First-principles data

| crystal | case | theory | remark | EB(F 1s) (adsorbate-free surface E_vac = 0, calibrated to one experimental line) [eV] |
|---|---|---|---|---|
| hydroxylated (1̄11) face of monoclinic-phase HfO₂ bearing 2.3 terminal and 2.3 bridging OH groups per square nanometer | F atom (in F3S; bonded to S; F-S 1.59 Å; one of 2 alike) of reacted SF4 (split into F3S (on O) and F (on Hf)), coverage 0.76 per nm² | PBEsol ΔSCF on r2SCAN+rVV10 geometries | its lab check passed, but had no case like this; other products may be lower | 692.23 |